{"compound": "orthorhombic NiGe", "system": "-3% biaxial strain in the (001) plane", "method": "MACE-MPA-0 (machine-learned potential)", "remark": "without LO-TO splitting", "highest zone-center phonon frequency [cm⁻¹]": 275}
{"compound": "Sr2BeSb2", "space_group": "Cmc2_1, #36", "method": "hybrid DFT (HSE06)", "formation energy [eV per atom]": -0.8}
{"compound": "ordered Ba0.5Sr0.25Ca0.25", "space_group": "Cmm2, #35", "method": "vdW-DF3-opt1", "density of states within about 0.2 eV of the Fermi level [states/eV per atom]": 1.206}
{"compound": "HfCoNiSi3", "space_group": "R3m, #160", "method": "DFT (PBEsol)", "elastic constant C33 [GPa]": 265.3, "elastic constant C44 [GPa]": 50.54, "Poisson's ratio (Hill average)": 0.334, "longitudinal speed of sound in a polycrystal [km/s]": 5.879, "transverse speed of sound in a polycrystal [km/s]": 2.936, "elastic Debye temperature [K]": 403.9}